Calculated properties

Compound  Case  Functional  Remark  Number of broken back bonds in the cell
SrTiO3(001) (tetragonal, SrO-terminated), starting from the bare surface, with 9.9 O per square nanometre exchanged for 2 F apiece  simulation cell with a 1.21 nm² cross-section parallel to the surface  r2SCAN+rVV10  a rebuilt layer, which a real surface needn't reach  24